Formula  System  Theory  Remark  QCC C_Q for Zn-67 [MHz]  EFG asymmetry parameter η
amorphous Ga-Zn mixed oxide with a molar Ga-to-Zn ratio of 1:5  Zn atom (bonded to 4 O; 2.52 Å from the defect) at interstitial H (charge -1; as a hydroxyl; nearest metals Zn at 2.3 Å, Zn at 2.5 Å, Zn at 2.8 Å, Zn at 3.0 Å and Zn at 3.4 Å)  r2SCAN  such values missed their lab check; a learned potential made the glass; metals trap two of the electrons, and in HSE06 such forms are almost never as stable as charge +1; includes a lasting rearrangement of the glass  -23.0  0.60
a-InGaZnO4 obtained at a quenching rate of 3 K ps⁻¹  Zn atom (neighbours O at 1.97, 1.99 and 2.02 Å; H at 1.66 Å; nearest metal Zn at 3.02 Å; 1.66 Å from the defect) at an O vacancy holding one H (charge -1; as H on metal; the missing O was bonded to 2 In and 2 Zn; nearest metals In at 1.7 Å, Zn at 1.9 Å, In at 2.1 Å, Zn at 2.4 Å and Ga at 3.4 Å)  r2SCAN  such values missed their lab check; a learned potential made the glass; it may ionize in a larger cell; metals trap two of the electrons, and in HSE06 such forms are almost never as stable as charge +1  14.1  0.27